Computed values

Calculations on the reaction [C5H13O2Si]* + Ru(chd)(CO)3 → [C5H13O2Si]Ru(chd)(CO)2* + CO (Ru(chd)(CO)3 = tricarbonyl(1,3-cyclohexadiene)ruthenium) at a full inhibitor layer of trimethoxy(propyl)silane (bound by Si(nPr)(OMe)3 + H* → SiC5H13O2* + CH4O; 2.8 per nm²) on amorphous SiO$_{2}$ surface with an OH density of 4.1 nm⁻² (1.45 nm² cell, gas at 10 Pa) with transition-state theory on r2SCAN+rVV10 (remark: not checked against measurements; an unconfirmed saddle; one patch of a glass that a learned potential made; the slab has a lower form; with estimated vibrations) yield an E$_{a}$(from adsorbed state, 250 °C) in the Arrhenius rate law of 1.99 eV, a log10 of the attempt frequency for reaction from the adsorbed state in s⁻¹ at 250 °C of 13.9, a decadic logarithm of the rate coefficient in s⁻¹ for reaction out of the adsorbed state at 250 °C of -5.3, a log10(k$_{rev}$/s⁻¹) at 250 °C of 8.3 and a log10 γ (γ = reaction probability per collision) at 250 °C of -18.6.

Calculations on the reaction Ru(hfac)* + O* → Ru* + CF3C(O)2CHC(CF3)O* on Ru(0001) (hfac: hexafluoroacetylacetonate) with RPBE//rev-vdW-DF2 (remark: this method puts whole depositions too far uphill) yield a reaction energy at infinite separation of the adsorbed species of 0.79 eV.